Simulation summary

dimerized Ge(100) (2×1) fully covered by OH/H pairs, one per dimer, with the OH groups in line along one side of the row, Cl atom (bonded to Hf; one of 4 alike) of intact adsorbed HfCl4, 0.78 nm⁻² coverage by r2SCAN+rVV10 (remark: at best metastable, as a reacted form is lower) → internuclear distance of the chlorine-hafnium bond 2.40 angstrom, height h above the top non-H atom of the adsorbate-free slab 2.3 angstrom
homogeneous gas-phase protolytic reaction between In(CH$_3$)$_2$(NH$_2$) and NH$_3$ producing In(CH$_3$)(NH$_2$)$_2$ and CH$_4$ by ωB97M-V//ωB97X-D3(BJ) → Eckart tunnelling factor κ at 100 °C for the highest TS 8.8, Eckart tunnelling factor κ at 200 °C for the highest TS 3.2, Eckart tunnelling factor κ at 300 °C for the highest TS 2.1, Eckart tunnelling factor κ at 400 °C for the highest TS 1.7
surface-hydroxylated (0001) α-Al$_2$O$_3$ (areal density of bridging OH = 15.3 nm⁻²), surface O atom (bonded to H and 2 Al, and to Fe of the adsorbate; donating 2 H bonds to O; 0.1 Å above the adsorbate-free surface's top heavy atom) beside the adsorbed product of the step Fe(CO)5 → Fe(CO)4* + CO, 0.73 nm⁻² coverage by r2SCAN+rVV10 (remark: the product may have lower forms) → internuclear distance of the oxygen-hydrogen bond 0.98 angstrom, distance from O to its nearest bonded Al neighbour 1.87 angstrom, d$_{max}$(O–Al) 2.06 angstrom, bond length between surface O and adsorbate Fe 2.14 angstrom, H-to-acceptor separation in the shortest hydrogen bond donated to oxygen 2.07 angstrom
ZnTe (F-43m) with Br on 3.12% of the Te sites (5.6×10²⁰ cm⁻³), periodic array of neutral dopants, at the undoped r2SCAN+rVV10 lattice, no spin-orbit coupling by LAK on r2SCAN geometries (remark: the same calculation in HSE06 missed its lab check) → increase in the optical gap ΔE$_g$,opt (undoped host, rigid bands, equal electron density) 0.530 eV, rigid-band electron optical effective mass of the undoped host at equal carrier density 0.254 mₑ, unscreened free-carrier plasma energy from rigid filling of the undoped host's conduction bands to the same electron concentration 1.74 eV
interstitial H in amorphous In-Ga-Zn-O with an In:Ga:Zn atomic ratio of 1:3:6, 154-atom supercell, sample 8 by HSE06 (relaxed in HSE06) + transition-state theory with r2SCAN prefactors (remark: a learned potential made the glass; the activation energy is too high, to judge by measurements) → log10 D$_0$ (cm²/s), q = +1, 100–400 °C -0.9
InF3(01-12), ligand transfer F* + BBr3 → Br* + BFBr2, which hands Br to a top In atom (originally bonded to 6 F), 1.17 nm² cell by rev-vdW-DF2//r2SCAN+rVV10 (remark: r2SCAN+rVV10 missed its lab check on barriers; a more strongly bound state lies off this path; includes a rearrangement after desorption; no saddle was found) → max_(i<j) (E$_j$ − E$_i$) along the reaction path, including desorption 0.34 eV
CuAu-I ordered GaInAs$_2$, S$_{\mathrm{As}}$-Va$_{\mathrm{Ga}}$ complex, In and Ga in alternate (001) planes (the real alloy is mostly random), charge -2, Cs symmetry, atom: the defect's S, with 1 Ga and 2 In as neighbours by DFT (r2SCAN) → largest eigenvalue of the on-site force-constant matrix (all other atoms held fixed) 8.49 eV/Å², intermediate principal value of the onsite force-constant tensor Φ$_{ii}$ (all other atoms clamped) 8.29 eV/Å², on-site force constant along the softest direction (all other atoms fixed) 3.16 eV/Å²
gas-phase reaction Hf(N(CH3)2)3Cp + SiH(NH2)3 → HfH(N(CH3)2)3 + Si(NH2)3(cyclo[CHCHCHCHCH]), second reactant: a molecular model of a hydride on nitride; surface modeled: silicon nitride by transition-state theory with Eckart tunneling on PW6B95-D3(BJ)//ωB97X-D3(BJ) (remark: not checked against measurements; another of the model's groups binds in the highest saddle, which may lie too low) → log10 rate constant (cm3 molecule-1 s-1, 100 °C, high-P limit) -34.4, log10 rate constant (cm3 molecule-1 s-1, 200 °C, high-P limit) -30.7, log10 rate constant (cm3 molecule-1 s-1, 300 °C, high-P limit) -28.3, log10 rate constant (cm3 molecule-1 s-1, 400 °C, high-P limit) -26.6
activated complex in the gas-phase protolytic reaction between W(NH$_2$)Cl$_4$ and NH$_3$ that yields W(NH$_2$)$_2$Cl$_3$ and HCl, on the S = 1/2 spin surface by ωB97X-D3(BJ) → H-Cl distance (forming bond) 1.33 angstrom, MBO of the forming H–Cl bond 0.83
CH$_2$ adsorbate on the Al$_3$Sc(111) slab with mixed Al–Sc termination and a pre-existing adlayer of 8.6 CH$_3$ units per nm², A = 1.16 nm² by optB88-vdW//rev-vdW-DF2 (remark: the same calculation in rev-vdW-DF2 missed its lab check on clean surfaces) → formation energy (reference species: CH$_4$(g), H$_2$(g)) 1.14 eV, shift in adsorption energy vs. the clean surface (positive if weaker) 0.78 eV
β-Si$_3$N$_4$ [P6$_3$/m], C$_{\mathrm{Si}}$-Ge$_{\mathrm{Si}}$ complex, charge -1, spin 1/2, about C1 symmetry, nucleus: N with 1 C at 1.44 Å and 2 Si at 1.75 to 1.76 Å, 1.44 Å from the atom with the most spin by PBEsol on HSE06 geometries → ¹⁴N isotropic hyperfine coupling constant -3.04 MHz, nitrogen-14 anisotropic hyperfine parameter (A∥ − a)/2 2.99 MHz, e²Qq/h (¹⁴N) -3.05 MHz, spin density integrated over the atom's Voronoi cell 0.066 electrons
Q³ α-cristobalite SiO$_2$(101) surface (4.9 SiOH nm⁻²), band of the rock of CH3 bonded to N (mixed with the antisymmetric deformation of CH3 bonded to N; the highest in wavenumber of 3 such; 3 modes per cell) at the reacting site after the step B-O-H* + Hf(NMe2)4 → B-O-Hf(NMe2)3* + HNMe2 (earlier: BCl3 binds at O-H and loses Cl as HCl, then H2O replaces the grafted group's Cl with OH, releasing HCl (twice)), simulation cell of 1.6 nm² by rev-vdW-DF2 (remark: such values missed their lab check in r2SCAN+rVV10; the product may have lower forms) → intensity-weighted harmonic frequency ΣI_iω_i/ΣI_i 1236 cm^-1
oxygen interstitial near the interface between monoclinic HfO$_2$(001) and amorphous SiO$_2$, d = 5.2 Å into a-SiO$_2$ (interface 2), coordination 1 O + 2 Si for charge +1 and 2 Si for charge -2 by hybrid DFT (HSE06) (remark: one site in one model; one charge is only metastable; this method missed its lab check) → height of the +1/0 charge-state transition level above the valence band maximum of monoclinic HfO$_2$ -0.21 eV, (+1/0) trap depth below the conduction band of monoclinic HfO$_2$ (E$_C$ − E$_T$) 5.90 eV, (+1/0) charge transition level above the VBM of amorphous SiO$_2$ 0.39 eV, E$_C$ − E$_t$ (+1/0, a-SiO$_2$) 7.08 eV
m-HfO$_2$, Sc$_{\mathrm{Hf}}$-W$_{\mathrm{Hf}}$ complex, charge -1, spin 1, about C1 symmetry, nucleus: Hf with 7 O at 2.05 to 2.25 Å, 3.41 Å from the atom with the most spin by PBEsol on HSE06 geometries (remark: hardly checked against measurements for such a metal; the isotropic part lacks core polarization) → ¹⁷⁷Hf Fermi contact hyperfine interaction 10.8 MHz, ¹⁷⁷Hf dipolar HFC A$_{dip}$ (A∥ = A$_{iso}$ + 2A_dip) 0.28 MHz
ZrHfO$_4$ [Pc], Y$_{\mathrm{Zr}}$-H$_{\mathrm{i}}$ complex, polar orthorhombic phase, Hf and Zr in alternate (001) planes, charge -1, spin 1/2, about C1 symmetry, nucleus: Zr with 7 O at 2.11 to 2.28 Å and 1 H at 2.50 Å, with the most spin by hybrid DFT (HSE06) (remark: hardly checked against measurements for such a metal; this charge is never the stable one; the orbital term is left out, and may be large; the isotropic part lacks core polarization) → ⁹¹Zr anisotropic hyperfine coupling constant b (A∥ = a + 2b) -18.5 MHz
w-AlN, B$_{\mathrm{Al}}$-Ga$_{\mathrm{Al}}$ complex, charge +1, spin 1/2, about C1 symmetry, nucleus: Al with 4 N at 1.87 to 1.90 Å, 1.9 Å from the atom with the most spin by PBEsol on HSE06 geometries → ²⁷Al C$_Q$ 4.92 MHz, spin density integrated over the atom's Voronoi cell 0.003 electrons
aqueous Si-N acid hydrolysis of Si(NH$_2$)$_2$(OH)-NHSiH$_3$ (SiN cluster model) with H$_3$O⁺, 1 explicit waters added, 1 mol/L etchant, associative (A) path, not the lowest-lying path found by ωB97M-V/SMD//B3LYP-D4 (remark: this method missed its lab check; with so few waters the barrier may be far off; ωB97M-V's Si-N barriers are far below those from measured etch rates) → activation free energy at 25 °C (largest rise from the reactants or any earlier minimum) 104.5 kJ mol⁻¹
Nb$_2$O$_5$ with an amorphous structure, one triplet O2 molecule, deepest energy well in a single cell, centered 1.17 Å from the closest atom of the undisturbed matrix, with a closest O–O contact of 2.67 Å by r2SCAN+rVV10 (remark: not checked against measurements; a learned potential made the glass; bonds of the glass change; the search can miss sites where the gas takes an electron or reacts; counted from a lower form of the glass) → gas insertion energy E$_{ins}$ (w.r.t. the free gas, negative for binding) -0.12 eV, ZPE correction to the solution energy 0.04 eV
bare Ir(111), band of the Mo-Cl stretch of Cl bonded to Mo (one mode per cell) at the reacting site after the step MoO2Cl2 → MoOCl2* + O*, 1.0 nm² cell by DFT (PBEsol) (remark: such values missed their lab check in r2SCAN+rVV10; the product may have lower forms) → ω$_{harm}$ 411 cm^-1
Al substituting for Co at the coincidence interface of Si-terminated CoSi2(111) with bcc Ta(110), one solute atom per 1.22 nm², matched at 5:8 surface cells, rotated by 24.7°, Ta strained by 0.5% and -1.5% by DFT (r2SCAN) (remark: not checked against measurements; an idealized interface, with no sites tried inside the Ta) → ΔE$_{seg}$ for the lowest-energy segregation site, bulk CoSi$_2$ substitutional reference (negative = attractive) -0.74 eV
hydroxyl-covered anatase TiO$_2$(001) with a terminal OH density of 4.7 × 10¹⁴ cm⁻², Si atom (in C4H12NSi; bonded to 2 H and N, and to O of the surface) of the adsorbed product of the step O-H* + SiH2(NEt2)2 → O-SiH2(NEt2)* + HNEt2, 0.78 nm⁻² coverage by r2SCAN on r2SCAN+rVV10 geometries (remark: the real surface's full reconstruction is left out; the product may have lower forms) → ground-state Bader charge of Si 2.89 e, Si Bader charge (core-hole state, incl. hole charge) 2.52 e, increase in the adsorbate's Bader electron population with the core hole (an overestimate of the charge transfer) 0.24
c-Si, C$_{\mathrm{Si}}$-F$_{\mathrm{i}}$ complex, N↑ − N↓ equivalent to 1 μB at q = 0 and 0 μB at q = -1, higher-lying local minimum at q = -1 by DFT (r2SCAN) (remark: one charge is never the lowest (negative U); one charge would lose its carrier to a band; such barriers missed their lab check, and real ones can be far lower) → classical electron trapping barrier from configuration-coordinate potential energy curves, defect charge 0 before capture 0.17 eV
gas-phase dissociative ionization e⁻ + Pt(CO)3(NMe3) → Pt(CO)3⁺ + NMe3 + 2 e⁻ by PBE0-D3(BJ)//ωB97X-D3(BJ) (remark: not checked against measurements) → thermochemical threshold at 0 K 8.99 eV
a-In-Zn-O (cation ratio In:Zn = 2:1), O atom (neighbours Zn at 1.91 Å (which has 4 O), In at 2.09 Å (6 O), In at 2.18 Å (6 O), In at 2.64 Å (5 O)), pristine, quenched model 6, 1 eV broadening, energies calibrated against the measured ZnO peak by LAK with a full core hole on r2SCAN geometries (remark: such values missed their lab check; a learned potential made the glass) → onset energy of the oxygen K-edge NEXAFS spectrum at the 0.25 Mb level 531.70 eV, normalized first moment of the O K-edge XAS spectrum over 528–548 eV 538.00 eV, O K-edge XANES peak energy (peak 1 of 3) 534.5 eV, energy of the 2nd of 3 peaks in the O K-edge XANES 535.9 eV, O K-edge XANES peak position (peak 3 of 3) 539.4 eV
gallium vacancy near the interface of Al$_2$O$_3$ with the As-terminated (001) surface of In$_{0.5}$Ga$_{0.5}$As, 2.4 Å from interface 1 toward the In$_{0.5}$Ga$_{0.5}$As bulk, top As-terminated (001) In$_{0.5}$Ga$_{0.5}$As/Al$_2$O$_3$ boundary, bonds to 4 As by DFT (r2SCAN) (remark: one site in one model; one charge is only metastable; the defect moves or rebonds away from this site; includes a wider rearrangement of the stack; not converged with the cell's size; the same calculation in HSE06 missed its lab check) → (+1/-1) charge transition level above the VBM of In$_{0.5}$Ga$_{0.5}$As -0.14 eV
(001) surface of monoclinic WO$_3$, bare at first, after ligand exchange of 5.5 O per nm² at a ratio of 2 F per O, cell area 1.08 nm² by RPBE//r2SCAN+rVV10 (remark: a rebuilt layer, which a real surface needn't reach) → vacuum level shift relative to the unmodified surface, referenced to the electrostatic potential deep in the slab 0.90 eV
4H-SiC [P6$_3$mc], Ti$_{\mathrm{Si}}$-H$_{\mathrm{i}}$ complex, 4H polytype, charge 0, spin 1/2, on the quasi-cubic site of Si, about Cs symmetry, nucleus: Ti with 1 H at 1.78 Å and 5 C at 1.98 to 2.55 Å, part of the defect and with the most spin by hybrid DFT (HSE06) (remark: not checked against measurements; this charge is never the stable one) → quadrupole coupling constant eQV_zz/h for titanium-47 58.0 MHz, quadrupolar asymmetry parameter η$_Q$ 0.25
cluster of 3 In atoms on pristine, unpassivated wurtzite ZnO(10-10), no chemical reaction with the support by r2SCAN+rVV10 (remark: this method missed its lab check) → total energy difference, heaped or upright configuration minus flat-lying configuration 0.95 eV
freestanding HfO$_2$ membrane with (101) faces and 6 cation layers, derived from the tetragonal P42/nmc polymorph, indexed on a 3.6 × 3.6 × 5.2 Å cell, with 2 H2O taken up on each face, doped with 2 Y for Hf and 1 O vacancy per 45 Å² cell, dopants in the outermost cation layer at the face with the lower vacuum level before doping by r2SCAN+rVV10 (remark: not checked against measurements; includes the doped film's leaving its phase) → E$_{sol}$ vs. Y$_2$O$_3$ (bixbyite, consumed) and HfO$_2$ (monoclinic, released) -0.814 eV per Y
Si(OH)$_3$–OSi(OSiH$_3$)$_3$ + H$_3$O⁺(aq) (Si–O acid hydrolysis, SiO$_2$ cluster model), 3 extra explicit H2O, [etchant] = 1 M, associative pathway by B3LYP-D4/C-PCM (remark: this method missed its lab check; probably too high, as the hydronium must stay beside the bond) → ΔG at 25 °C from the lower to the upper of the two points defining the ωB97M-V barrier 92.7 kJ mol⁻¹
zinc blende ZnSe [F-43m], Va$_{\mathrm{Se}}$-H$_{\mathrm{i}}$ complex, lowest formation energy configuration for each q by hybrid DFT (HSE06) (remark: not checked against measurements) → min eig(P$_{ij}$), elastic dipole tensor, q = -1, E$_F$ − E$_{VBM}$ = 0 (positive for expansion) -9.2 eV, intermediate principal value of the elastic dipole tensor (positive = expansive) for charge state -1, Fermi level at the VBM -8.6 eV, elastic dipole tensor, max. principal value (q = -1, E$_F$ at VBM, > 0 for expansion) -1.9 eV
bromellite (BeO), K$_{\mathrm{i}}$ defect by DD-RSH-CAM (remark: a lower state may be missing; the carriers may be the host's own; the guest may have taken a host atom's site; this method missed its lab check on levels) → 300 K emission peak width (FWHM) for capture of a VBM hole by the 0 charge state 1.17 eV